Simulation summary

[PBE0-D3(BJ)//ωB97X-D3(BJ)] electron-impact cleavage of gaseous [GaI3]2 into the monomer cation GaI3⁺, a neutral GaI3 monomer and 2 outgoing electrons (remark: not checked against measurements): thermodynamic energy threshold E_thr at 0 K = 10.08 eV
[transition-state theory on rev-vdW-DF2//r2SCAN+rVV10] hydroxyl-covered wurtzite ZnO(0001) (bridging OH coverage 5.6 nm⁻²), aniline adsorbed, 1.08 nm² supercell (remark: not checked against measurements; includes a rearrangement of the surface; the polar slab has an unscreened field): Arrhenius E_des for intact molecular desorption at 250 °C = 1.23 eV, common logarithm of k_des in s⁻¹ for the molecularly adsorbed species leaving intact at 150 °C = 3.7, common logarithm of k_des in s⁻¹ for the molecularly adsorbed species leaving intact at 250 °C = 6.5, common logarithm of k_des in s⁻¹ for the molecularly adsorbed species leaving intact at 350 °C = 8.4, common logarithm of k_des in s⁻¹ for the molecularly adsorbed species leaving intact at 450 °C = 9.8
[ωB97X-D3(BJ)] gaseous Sn(OEt), name: ethoxotin: Hirshfeld charge on Sn = 0.27 e, q_Hirshfeld(OEt) = -0.27 e, Hirshfeld spin population on the Sn atom = 0.93, Hirshfeld spin population of the ethoxide ligand = 0.07
[PBEsol on r2SCAN geometries] Cu [Fm-3m], Nb on Cu's site at the extrinsic stacking fault on (111) (remark: not checked against measurements): E_seg at the site nearest the fault plane, negative for binding = -0.027 eV
[PBE0-D3(BJ)//ωB97X-D3(BJ)] gaseous B(NH2), name: amidoboron: vertical ionization energy = 8.87 eV
[transition-state theory on ωB97M-V//r2SCAN+rVV10] HfF4(100) with one added HfF4 unit, ligand transfer F* + SiHCl(CH3)2 → Cl* + SiHF(CH3)2, which hands Cl to the added Hf atom (originally bonded to 6 F), 1.52 nm² cell (remark: r2SCAN+rVV10 missed its lab check on barriers): log10(rate/s⁻¹) per free site, from the gas at 1 Torr and 150 °C = -0.3, log10(rate/s⁻¹) per free site, from the gas at 1 Torr and 250 °C = -0.2, log10(rate/s⁻¹) per free site, from the gas at 1 Torr and 350 °C = -0.1, log10 of the rate coefficient in s⁻¹ for crossing the activation barrier from the adsorbed state, 150 °C = 3.7, log10 of the rate coefficient in s⁻¹ for crossing the activation barrier from the adsorbed state, 250 °C = 5.3, log10 of the rate coefficient in s⁻¹ for crossing the activation barrier from the adsorbed state, 350 °C = 6.5
[HSE06 (relaxed in HSE06)] absorbed moisture (a single H2O, molecular or as two -OH groups) in low-density amorphous InGaZnO4 at 4.75 g/cc, at a site beside a void where it rests at charge 0 as two hydroxyls, with O bonded to Zn at 2.00 Å, In at 2.30 Å, In at 2.51 Å, and O bonded to Zn at 2.01 Å, In at 2.19 Å (remark: a learned potential made the glass; not checked against measurements, and a related check on crystals missed; one site in one model): energy of the dissociated state (two OH groups) relative to the molecular state = -0.17 eV
[r2SCAN+rVV10] non-polar orthorhombic (Pbcn) Hf0.5Zr0.5O2 with Gd on 3.12% of the cation sites and Ta on 3.12% of the cation sites, stress-free, one quasi-random Hf15Zr15GdTaO64 cell: volume per cation = 36.72 Å³
[optB86b-vdW on r2SCAN geometries] Ta2C [P-3m1], point defect Cu(C), chemical-potential range limited by precipitation of the pure elements or by vacancies forming spontaneously, without other compounds as competing phases (remark: not checked against measurements): dissolution energy of Cu from bulk Cu (Ta-rich) = 3.80 eV, dissolution energy of Cu from bulk Cu (C-rich) = 5.79 eV
[ωB97X-D3(BJ)] the product complex of the gas-phase reaction Hf(N(CH3)2)4 + Si(OH)(NH2)3 → Hf(OSi(NH2)3)(N(CH3)2)3 + HN(CH3)2, singlet; second reactant: a molecular model of a silanol on nitride; surface modeled: silicon nitride: hydrogen–nitrogen distance for the bond that the reaction forms = 1.02 angstrom, MBO of the H–N bond that forms in the reaction = 0.94
[r2SCAN on HSE06 geometries] diamond cubic Si, N(Si)-Au(Si) associate, charge 0, spin 1, about C3v symmetry, nucleus: Si with 4 Si at 2.36 Å, 5.9 Å from the atom with the most spin, mean of 3 alike (remark: the ground state is unsure): spin density integrated over the atom's Voronoi cell = 0.020 electrons
[DD-r2SCAN] baddeleyite-type HfO2, point defect Na(Hf), μ_tot(q = +2) = 3 μB, μ_tot(q = +1) = 2 μB (remark: the spin is unsure; the same atoms are lower as another defect; the host itself traps this carrier about as well): (2+/+) charge transition level above the VBM = 0.85 eV, (2+/+) charge transition level below the CBM = 5.73 eV
[optB88-vdW//rev-vdW-DF2] fragmentation of adsorbed SiH2CH3 into CH3 and SiH2 adspecies on Si-terminated t-WSi2(112) (remark: the same calculation in rev-vdW-DF2 missed its lab check): intrinsic activation energy of the surface step, from the adsorbed reactant = 0.99 eV
[ωB97M-V//ωB97X-D3(BJ)] gaseous ZnCl(StBu), name: (tert-butanethiolato)chlorozinc (remark: not checked against measurements): vertical ionization energy = 8.98 eV, first adiabatic ionization energy = 8.82 eV, AEA = 0.83 eV, vertical electron detachment energy of the anion = 1.93 eV
[r2SCAN+rVV10//rev-vdW-DF2] RuO4 adsorbed on the CH3-precovered Al-terminated RuAl(100) surface (6.5 CH3/nm²), surface cell area 1.07 nm² (remark: the same calculation in rev-vdW-DF2 missed its lab check on clean surfaces; the surface itself rearranges; the layer rearranges into a higher form than its reference, and a lower one may exist): adsorption energy E_ads (negative = bound) = -7.15 eV, change in adsorption energy relative to the clean surface (positive = weaker binding) = 1.13 eV
[transition-state theory on ωB97M-V//PBE0-D3(BJ)] gas-phase reaction SiCl3(NHEt) → SiHCl3 + HN=CHMe (remark: not checked against measurements): log10 of the high-pressure-limit unimolecular rate constant k∞ in s⁻¹ at 200 °C = -20.4, log10 of the high-pressure-limit unimolecular rate constant k∞ in s⁻¹ at 300 °C = -14.6, log10 of the high-pressure-limit unimolecular rate constant k∞ in s⁻¹ at 400 °C = -10.5
[PBE0-D3(BJ)//ωB97X-D3(BJ)] gas-phase ligand exchange between ScBr3 and AlCl3 to form ScBr2Cl and AlBrCl2 (remark: not checked against measurements): enthalpy of reaction at 298 K = 1.5 kJ/mol
[transition-state theory on HSE06-D3(BJ)//r2SCAN+rVV10] amorphous SiO2 with 4.1 OH per nm², reaction O-H* + Ru(tmm)(CO)3 → O-Ru(CO)3(tmm·H)* (Ru(tmm)(CO)3 = tricarbonyl(trimethylenemethane)ruthenium) at a full inhibitor layer of (tert-butyl)(dimethylamino)dimethylsilane (bound by SiMe2(tBu)(NMe2) + H* → SiC6H15* + C2H7N; 2.1 per nm²), 1.45 nm² cell, gas at 10 Pa (remark: not checked against measurements; from a constrained structure, not a true saddle; one patch of a glass that a learned potential made; the product can fall back, so it assumes a further step that takes 1 s; the slab has a lower form; with estimated vibrations): base-10 logarithm of the per-site net rate in s⁻¹ at 150 °C, assuming no competing reactions = -20.5, base-10 logarithm of the per-site net rate in s⁻¹ at 250 °C, assuming no competing reactions = -19.3, base-10 logarithm of the per-site net rate in s⁻¹ at 350 °C, assuming no competing reactions = -18.5
[harmonic transition-state theory on rev-vdW-DF2] CH3OH* → CH3O* + H* on ethylbenzene-precovered Ru(0001) (1.3 molecules/nm²), 1.59 nm² cell, PhEt: ethylbenzene (remark: this method missed its lab check on clean surfaces' barriers; any barrier to entering the layer is left out): decadic logarithm of the reactive sticking coefficient at 300 °C in the absence of blocking by the layer = -1.4
[DFT (r2SCAN)] amorphous InGaZnO_x (In/Ga/Zn molar ratio 5/1/6), O atom (bonded to 1 In and 2 Zn; 3.16 Å from the defect) at an O vacancy holding one H (charge -1; as H on metal; the missing O was bonded to 1 In, 1 Ga and 1 Zn; nearest metals Ga at 1.6 Å, In at 2.2 Å, Zn at 2.9 Å, In at 3.3 Å and In at 3.5 Å) (remark: such values missed their lab check; a learned potential made the glass; it may ionize in a larger cell; metals trap two of the electrons, and in HSE06 such forms are almost never as stable as charge +1): ¹⁷O quadrupole coupling C_Q (eQV_zz/h) = 4.73 MHz, EFG tensor asymmetry = 0.43
[hybrid DFT (HSE06)] polar orthorhombic (Pca2_1) ZrO2, Al on 3.12% of cation sites, Sc on 3.12% of cation sites, compensating O vacancies on 1.56% of O sites, 0 GPa, Zr30AlScO63 quasirandom supercell, single configuration: mean strain-clamped static permittivity, electronic plus ionic = 25.3, clamped static relative permittivity along a (long axis) = 21.2, low-frequency dielectric constant along [010], clamped cell = 26.1, static k value along the polar c axis at fixed strain = 28.5
[rev-vdW-DF2] CH3NCH on Mo(110) (remark: this method missed its lab check): formation energy (gas-phase references: CH4, NH3, H2) = 0.50 eV
[transition-state theory on ωB97M-V//r2SCAN+rVV10] hydroxylated monoclinic ZrO2(-111) with 4.5 bridging OH nm⁻², reaction [C4H9O]* + Ru(tmm)(CO)3 → [C4H9O]Ru(tmm)(CO)2* + CO (Ru(tmm)(CO)3 = tricarbonyl(trimethylenemethane)ruthenium) at a full inhibitor layer of butanal (bound by butanal + H* → C4H9O*; 3.0 per nm²), less one molecule per cell,, 10 Pa gas pressure, 1.33 nm² cell (remark: not checked against measurements; an unconfirmed saddle; with estimated vibrations): log10(k/s⁻¹) from the adsorbed state at 250 °C = -5.6
[ωB97X-D3(BJ)] gaseous CF2=CFCH=CH2⁺, doublet, cation of: 1,1,2-trifluoro-1,3-butadiene: C–H bond length = 1.084 angstrom, shortest carbon–carbon bond length = 1.366 angstrom, length of the longest carbon–carbon bond = 1.405 angstrom, shortest C–F bond length = 1.274 angstrom, maximum C–F bond length = 1.307 angstrom